DFT results

r2SCAN gives Ni₂CuIn [#139] a shear modulus of 59 GPa and a Young's modulus of 158 GPa. r2SCAN gives palmierite-type Sr₃V₂O₈ a shear modulus of 39 GPa and a Young's modulus of 102 GPa. r2SCAN gives NiIrF₆ [#148] a shear modulus of 31 GPa and a Young's modulus of 76 GPa. r²SCAN+U+rVV10 gives CdI2-type GeI2 [P-3m1] a shear modulus of 11 GPa and a Young's modulus of 27 GPa. r²SCAN+rVV10 predicts that BaGeS₃ [#14] has a shear modulus of 14 GPa and a Young's modulus of 37 GPa. r2SCAN gives W₂NiP₃ [#12] a shear modulus of 113 GPa and a Young's modulus of 288 GPa. r²SCAN+rVV10 gives Sb8Te3 [R-3m] a shear modulus of 24 GPa and a Young's modulus of 58 GPa. r²SCAN+rVV10 gives usovite (Ba₂CaMgAl₂F₁₄) a shear modulus of 37 GPa and a Young's modulus of 96 GPa. r²SCAN+rVV10 gives AgAu [#166] a shear modulus of 30 GPa and a Young's modulus of 84 GPa. r2SCAN predicts that La₅Ru₃Ga₂ [#199] has a shear modulus of 24 GPa and a Young's modulus of 65 GPa. r2SCAN predicts that K₂C₂O₄ [#55] has a shear modulus of 12 GPa and a Young's modulus of 32 GPa. r2SCAN gives TlCu2O2 [Pbcm] a shear modulus of 15 GPa and a Young's modulus of 41 GPa. r²SCAN+rVV10 gives Er₄Sb₃ [#220] a shear modulus of 36 GPa and a Young's modulus of 92 GPa. r2SCAN predicts that CdAl₂ [#164] has a shear modulus of 19 GPa and a Young's modulus of 52 GPa. r²SCAN+rVV10 gives SrCu [#194] a shear modulus of 11 GPa and a Young's modulus of 30 GPa. r²SCAN+U predicts that SnV₄O₁₂ [#5] has a shear modulus of 23 GPa and a Young's modulus of 59 GPa. r2SCAN predicts that Ba2MnB6O12 [R-3] has a shear modulus of 30 GPa and a Young's modulus of 77 GPa. r2SCAN predicts that BaIr2O6 [R3] has a shear modulus of 45 GPa and a Young's modulus of 116 GPa. LDA predicts that CoSn₃ [#64] has a shear modulus of 53 GPa and a Young's modulus of 135 GPa. Experimentally, CoSn3 (phase not stated) has a Young's modulus of 98 GPa. r²SCAN+U predicts that SrY7Cr8Te8O48 [P-1] has a shear modulus of 73 GPa and a Young's modulus of 190 GPa. r2SCAN predicts that Ru₂Pt [#139] has a shear modulus of 178 GPa and a Young's modulus of 446 GPa. r2SCAN predicts that FeB-type HfSi [Pnma] has a shear modulus of 103 GPa and a Young's modulus of 255 GPa. r2SCAN gives LiMg₇ [#187] a shear modulus of 23 GPa and a Young's modulus of 57 GPa. r2SCAN gives Mn₄C [#221] a shear modulus of 94 GPa and a Young's modulus of 216 GPa.